{"formula": "SrPt3Al2", "sg": "P6/mmm", "case": "neutral Pt vacancy", "xc": "r2SCAN with the RPA's correction", "formation energy of a neutral Pt vacancy including the random phase approximation correction [eV]": 2.53}
{"formula": "TiPt2", "sg": "Immm", "case": "neutral Pt vacancy", "xc": "r2SCAN with the RPA's correction", "formation energy of a neutral Pt vacancy including the random phase approximation correction [eV]": 2.38}
{"formula": "AlPt₅Si", "sg": "#123", "case": "neutral Pt vacancy (V_Pt)", "xc": "r2SCAN with the RPA's correction", "formation energy of a neutral Pt vacancy including the random phase approximation correction [eV]": 1.17}
{"formula": "Pt₅SiTa", "sg": "#123", "case": "neutral Pt vacancy (V_Pt)", "xc": "r2SCAN with the RPA's correction", "formation energy of a neutral Pt vacancy including the random phase approximation correction [eV]": 1.58}
{"formula": "L12 Pt₃Ti", "case": "neutral Pt vacancy (V_Pt)", "xc": "r2SCAN with the RPA's correction", "formation energy of a neutral Pt vacancy including the random phase approximation correction [eV]": 2.22}
{"formula": "LuPt₇", "sg": "#225", "case": "neutral Pt vacancy (V_Pt)", "xc": "r2SCAN with the RPA's correction", "formation energy of a neutral Pt vacancy including the random phase approximation correction [eV]": 1.24}
{"formula": "HfPt₇", "sg": "#225", "case": "neutral Pt vacancy (V_Pt)", "xc": "r2SCAN with the RPA's correction", "formation energy of a neutral Pt vacancy including the random phase approximation correction [eV]": 1.42}
{"formula": "PaPt₅Si", "sg": "#123", "case": "neutral Pt vacancy (V_Pt)", "xc": "r2SCAN with the RPA's correction", "formation energy of a neutral Pt vacancy including the random phase approximation correction [eV]": 1.72}